DFT results

Formula  Symmetry  Case  Method  Remark  Result
ordered Mg₀.₅Cd₀.₅Te  R3m, #160  -  r2SCAN+rVV10 and r2SCAN  -  electron Frohlich coupling 0.433; electron polaron binding 11 meV; electron polaron mass 0.15 m_e; hole Frohlich coupling 0.912; hole polaron binding 24 meV; hole polaron mass 0.70 m_e
Ca₆Ge₂NF  Fm-3m, #225  free holes  r2SCAN + SOC  The undoped crystal's own electrons and holes change the coefficient by 10 μV/K or more up to 10¹⁸ per cm³ at 600 K and up to 10¹⁹ at 900 K, and the second set's often at heavier doping and lower temperature too. Those values hang on the gap, and on giving electrons and holes the same relaxation time. r2SCAN usually makes a gap too narrow. HSE06 gives these bands a gap of 0.66 eV  Seebeck coefficient at 900 K (doping 1e+18 per cm³) 88 μV/K; Seebeck coefficient at 900 K (doping 1e+19 per cm³) 292 μV/K; Seebeck coefficient at 900 K (doping 1e+20 per cm³) 190 μV/K; Seebeck coefficient at 900 K (doping 1e+21 per cm³) 82 μV/K